According to r2SCAN+rVV10, KBiSnCl6 in P42nm has a band centre from the valence band top (filled shells, Sn 5s) of -4.70 eV, an electrons per atom (filled shells, Sn 5p) of 1.3, an electrons per atom (filled shells, Cl 3p) of 5.5 and a band centre from the valence band top (filled shells, Cl 3p) of -2.61 eV. According to r2SCAN+U+rVV10, rubidium bismuth manganese chloride (RbBiMnCl6) in P-31c, #163 has a band centre from the valence band top (filled shells, Mn 3d) of -2.48 eV, an electrons per atom (filled shells, Cl 3p) of 5.6 and a band centre from the valence band top (filled shells, Cl 3p) of -1.98 eV. According to r2SCAN+rVV10, cesium neptunium selenide (Cs3NpSe4) in Cmmm, #65 has a band centre from the valence band top (filled shells, Se 4p) of -1.40 eV. At the r2SCAN+rVV10 level, C8H6ClI in P1, #1 shows a band centre from the valence band top (filled shells, Cl 3p) of -3.49 eV. At the r2SCAN+U+rVV10 level, Al2TiI4Br4 in C2/m shows a band centre from the valence band top (filled shells, Br 4p) of -3.02 eV. At the r2SCAN+rVV10 level, Tl(H2)(SH) in Pmc21, #26 shows a band centre from the valence band top (filled shells, S 3p) of -2.39 eV. At the r2SCAN+rVV10 level, ordered SnSe0.5S1.5 in R-3m, #166 shows a band centre from the valence band top (filled shells, S 3p) of -2.03 eV. According to r2SCAN+rVV10, yttrium scandium telluride (YSc3Te6) in P21/m, #11 has a band centre from the valence band top (filled shells, Te 5p) of -2.75 eV. At the r2SCAN+rVV10 level, K2AgPSe4 in Fddd, #70 shows a band centre from the valence band top (filled shells, Se 4p) of -2.25 eV. According to r2SCAN+U+rVV10, potassium cobalt scandium chloride (KCoScCl6) in C2, #5 has a band centre from the valence band top (filled shells, Cl 3p) of -1.69 eV. At the r2SCAN+rVV10 level, Cs2PbCd2Te4 in C2/m shows a band centre from the valence band top (filled shells, Cd 4d) of -8.58 eV, an electrons per atom (filled shells, Te 5s) of 1.9, a band centre from the valence band top (filled shells, Te 5s) of -10.45 eV, an electrons per atom (filled shells, Te 5p) of 5.0 and a band centre from the valence band top (filled shells, Te 5p) of -1.71 eV. At the r2SCAN+rVV10 level, cesium rubidium lutetium chloride (Cs2RbLuCl6) in Fm-3m, #225 shows a band centre from the valence band top (filled shells, Lu 4f) of -2.14 eV, an electrons per atom (filled shells, Cl 3p) of 5.6 and a band centre from the valence band top (filled shells, Cl 3p) of -0.87 eV. According to r2SCAN+rVV10, rubidium lanthanum selenide (RbLaSe4) in P4/nbm, #125 has a band centre from the valence band top (filled shells, Se 4p) of -2.69 eV. According to r2SCAN+U+rVV10, potassium lead vanadium chloride (K2PbVCl6) in P-1, #2 has a band centre from the valence band top (filled shells, V 3d) of -0.88 eV, an electrons per atom (filled shells, Cl 3p) of 5.6 and a band centre from the valence band top (filled shells, Cl 3p) of -3.37 eV. At the r2SCAN meta-GGA level, potassium copper hafnium selenide (K2Cu2HfSe4) in C2/m, #12 shows a band centre from the valence band top (filled shells, Se 4p) of -3.68 eV. At the r2SCAN+rVV10 level, Na2SrThTe4 in P2/m shows a band centre from the valence band top (filled shells, Te 5p) of -1.35 eV. According to r2SCAN+rVV10, Pb2I3Br in P63mc has a band centre from the valence band top (filled shells, Br 4p) of -2.06 eV. According to r2SCAN+rVV10, potassium thallium tin bromide (K3Tl3SnBr8) in R-3m, #166 has a band centre from the valence band top (filled shells, Sn 5s) of -4.71 eV, an electrons per atom (filled shells, Sn 5p) of 1.4, an electrons per atom (filled shells, Br 4p) of 5.5 and a band centre from the valence band top (filled shells, Br 4p) of -1.89 eV. According to r2SCAN+rVV10, Cs2NpS2Cl2 in I4/mmm, #139 has a band centre from the valence band top (filled shells, S 3p) of -1.80 eV, an electrons per atom (filled shells, Cl 3p) of 5.6 and a band centre from the valence band top (filled shells, Cl 3p) of -3.28 eV. At the r2SCAN+rVV10 level, cesium cadmium scandium selenide (CsCdScSe3) in P21/m, #11 shows a band centre from the valence band top (filled shells, Se 4p) of -1.84 eV. According to r2SCAN+rVV10, CdGe5Br12 in C2/m has a band centre from the valence band top (filled shells, Br 4p) of -2.34 eV. According to r2SCAN+rVV10, ScPSe2S2 in P-1, #2 has a band centre from the valence band top (filled shells, S 3p) of -2.69 eV. According to r2SCAN+rVV10, TlIrH2Cl8 in P-1, #2 has a band centre from the valence band top (filled shells, H 1s) of -6.37 eV, an electrons per atom (filled shells, Cl 3p) of 5.3 and a band centre from the valence band top (filled shells, Cl 3p) of -3.19 eV. According to r2SCAN+rVV10, Rb3SbSe4 in Pnma, #62 has a band centre from the valence band top (filled shells, Se 4p) of -1.17 eV.